With GGA-PBEsol, we obtain for As substituting for Se in SnSe2 (I-42d) (1 in 20) a total spin moment per cell of 1 μB and a maximum local spin moment of 0.797 μB.
With GGA-PBEsol, we obtain for the (100) face of orthorhombic CoB (Pnma, no. 62) (10.2 Å film) a specific surface energy of 3.53 J/m².
With GGA-PBEsol, we obtain for hexagonal PdTiGe (P-62m, no. 189) an electronic density of states near the Fermi level (within about 0.2 eV) of 0.549 states/eV per atom.
With WC, we obtain for the (11-20) face of rhombohedral GaInAsBi (R3m, no. 160) (8.9 Å film) an ionisation energy of 4.49 eV.